First-principles data

## HoCoGa5 (P4/mmm)
r²SCAN results
interband ε2 (3 eV): 23
interband ε2 (5 eV): 8.0

## Sc9S2 (Cmc21)
r²SCAN results
electrons per atom (filled shells, Sc 3d): 1.9
band centre from the Fermi level (filled shells, Sc 3d): -0.98 eV
electrons per atom (filled shells, S 3p): 4.8
band centre from the Fermi level (filled shells, S 3p): -5.28 eV

## Ni4Pt (Imma)
r²SCAN results
theoretical band gap with spin-orbit coupling: 0.00 eV

## CoPaTe2 (R3m)
r2SCAN+rVV10 results
electron mass (in the ab plane): 4.3 m_e
electron mass (along c): 2.5 m_e

## BaYAl (Cmcm)
r2SCAN+rVV10 results
mean Bader basin volume (Ba): 49.8 Å³
mean Bader basin volume (Y): 28.7 Å³
mean Bader basin volume (Al): 34.2 Å³

## cesium iodide (CsI) (Fm-3m)
r2SCAN+rVV10 results
theoretical band gap: 4.5 eV
lab value: CsI (Pm-3m): band gap 6.2 eV

## Ca2Ag6Al3 (R-3c)
r²SCAN results
volume: 20 Å³ per atom

## Sc3AgGa5 (P-62m)
r²SCAN results
theoretical band gap: 0.0 eV

## BaSr2MoN4 (Pmn2_1)
r²SCAN results
distance to the next valence band: 0.01 eV

## Pr3Os4Ge13 (Pm-3n)
r²SCAN results
mean Bader basin volume (Pr): 19.4 Å³
mean Bader basin volume (Os): 20.4 Å³
mean Bader basin volume (Ge): 18.7 Å³

## α-LiSiON
r²SCAN results
field gradient Vzz (O): 4.31 ×10²¹ V/m²
field gradient's asymmetry (O): 0.18
quadrupole coupling size (O): 2.67 MHz
highest NQR line (O): 0.795 MHz
field gradient Vzz (N): -3.60 ×10²¹ V/m²
field gradient's asymmetry (N): 0.01

## Zr4IrSi (P4/mcc)
r²SCAN results
field gradient Vzz (Zr): 6.82 ×10²¹ V/m²
field gradient's asymmetry (Zr): 0.71
quadrupole coupling size (Zr): 29.0 MHz
highest NQR line (Zr): 8.06 MHz
field gradient Vzz (Si): 4.78 ×10²¹ V/m²
field gradient's asymmetry (Si): 0.00

## Tl3CeSb2S6 (C2/m)
r2SCAN+rVV10 results
volume: 26 Å³ per atom

## BaPt2BiSb (P2_1/m)
r2SCAN+rVV10 results
volume: 25 Å³ per atom

## Na2FeU2(C2O4)6·4H2O (P-1)
r2SCAN+U results
other spins edge below the valence band top: 0.54 eV
other spins edge above the conduction band bottom: 0.82 eV

## Rb2CuCrSe4 (Fddd)
r2SCAN+rVV10 results
theoretical whole band gap of the insulating spin: 1.78 eV

## Ag5Au6Zn (Cmmm)
r²SCAN results
colour CIELAB (L*): 93
colour CIELAB (a*): -4
colour CIELAB (b*): 32
colour CIELAB (C*): 32

## La3Co2Ga2N3 (I4/mmm)
r²SCAN results
electrons per atom (filled shells, La 5d): 1.6
band centre from the Fermi level (filled shells, La 5d): -2.52 eV
electrons per atom (filled shells, La 4f): 0.2
band centre from the Fermi level (filled shells, La 4f): -2.10 eV
electrons per atom (filled shells, Co 3d): 7.8
band centre from the Fermi level (filled shells, Co 3d): -1.80 eV

## ScZr2Cu (Immm)
r²SCAN results
interband ε2 (3 eV): 13
interband ε2 (5 eV): 8.0

## Au2GaSb (R3m)
r²SCAN results
electrons per atom (filled shells, Au 5d): 9.6
band centre from the Fermi level (filled shells, Au 5d): -5.02 eV
electrons per atom (filled shells, Ga 4s): 1.5
band centre from the Fermi level (filled shells, Ga 4s): -6.12 eV
electrons per atom (filled shells, Ga 4p): 2.0
band centre from the Fermi level (filled shells, Ga 4p): -4.20 eV

## Na3TlCl4 (Pmmm)
r2SCAN+rVV10 results
formation energy: -1.9 eV per atom

## La6As3Te2Se (C2/m)
r2SCAN+rVV10 results
electrons per atom (filled shells, La 5d): 2.0
electrons per atom (filled shells, La 4f): 0.2
band centre from the Fermi level (filled shells, La 4f): -2.28 eV
electrons per atom (filled shells, As 4s): 1.5
band centre from the Fermi level (filled shells, As 4s): -10.58 eV
electrons per atom (filled shells, As 4p): 3.8

## potassium tetrabromogallate (KGaBr4) (R3c)
r2SCAN+rVV10 results
theoretical band gap: 4.2 eV

## Rb6HCl2F3 (C2/m)
r2SCAN+rVV10 shifted to the HSE06 gap results
refractive index at long wavelengths: 1.53
electronic permittivity: 2.34
refractive index at 589 nm: 1.55
birefringence at long wavelengths: 0.011
birefringence at 589 nm: 0.013
Abbe number: 42

## MgZnSnO4 (Imma)
r²SCAN results
field gradient Vzz (Mg): 0.82 ×10²¹ V/m²
field gradient's asymmetry (Mg): 0.02
quadrupole coupling size (Mg): 3.96 MHz
highest NQR line (Mg): 1.19 MHz
field gradient Vzz (Zn): -2.36 ×10²¹ V/m²
field gradient's asymmetry (Zn): 0.79

## LiBiW2O8 (P2/c)
r²SCAN results
distance to the next valence band: 1.28 eV

## MnGa5 (I4/mcm)
r2SCAN+SOC results
magnetic anisotropy constant: -0.081 MJ/m³
magnetic anisotropy energy: -0.051 meV per magnetic atom

## SrCaNiF6 (P-31c)
r2SCAN+U results
Curie Weiss temperature: -0.11 K

## Hf2Ni2Ir2ZnAl (P-4m2)
r²SCAN results
reflectance (450 nm): 40 %
reflectance (550 nm): 39 %
reflectance (633 nm): 39 %
reflectance (650 nm): 41 %

## C3H12F3N (Pnma)
r2SCAN+rVV10 results
formation energy: -0.7 eV per atom

## Co3Mn5O16 (Cm)
r2SCAN+U results
magnetic moment: 0.1 μB per atom

## FeNi2 (I4_1/amd)
r²SCAN results
interband ε2 (3 eV): 16
interband ε2 (5 eV): 4.8